DFT results

At the DFT-LDA level, Li3PS4 (lithium thiophosphate) (space group I-42m, no. 121) (remark: without LO-TO splitting) shows an ω_max(Γ) of 535 cm^-1.